crystalline CrNi on amorphous ZrO2 with 2 O/nm² between them was studied in r2SCAN (remark: a learned potential made the glass; this method failed its lab check), where its eWF equals 4.286 eV. Within r2SCAN, a film of Hf3W on HfO2 (remark: a learned potential made the glass; this method failed a lab check: effective work function on HfO₂) is found to have an eWF of 3.357 eV. Within r2SCAN, a film of Ba on ZrO2 (remark: a learned potential made the glass; this method failed a lab check: effective work function on HfO₂) is found to have an eWF of 3.589 eV. a film of largely disordered La on HfSiO4 was studied in r2SCAN (remark: a learned potential made the glass; this method failed its lab check), where its eWF equals 3.531 eV. Within r2SCAN, a film of ScW on Al2O3 (remark: a learned potential made the glass; this method failed a lab check: effective work function on HfO₂) is found to have an eWF of 3.412 eV. Within r2SCAN, crystalline W3HfN4 on amorphous ZrO2 with 7 O/nm² between them (remark: a learned potential made the glass; this method failed its lab check) is found to have an eWF of 4.642 eV. a film of largely disordered AlSr on HfO2, interfacial oxygen 7 nm⁻² was studied in r2SCAN (remark: a learned potential made the glass; this method failed its lab check), where its eWF equals 3.323 eV. a film of NbSr on ZrO2 was studied in r2SCAN (remark: a learned potential made the glass; this method failed a lab check: effective work function on HfO₂), where its eWF equals 3.508 eV. Within r2SCAN, a film of CaCo on SiO2 (remark: a learned potential made the glass) is found to have an eWF of 2.918 eV, a separated-electrode WF of 2.688 eV and an unrelaxed Wad of 1.986 J/m^2. a film of crystalline TaW on HfO2, interfacial oxygen 7 nm⁻² was studied in r2SCAN (remark: a learned potential made the glass; this method failed its lab check), where its eWF equals 4.181 eV. Within r2SCAN, crystalline TaAlN2 on amorphous Al2O3 with 2 O/nm² between them (remark: a learned potential made the glass; this method failed its lab check) is found to have an eWF of 4.241 eV. a film of TaTi on Al2O3 was studied in r2SCAN (remark: a learned potential made the glass; this method failed a lab check: effective work function on HfO₂), where its eWF equals 3.742 eV.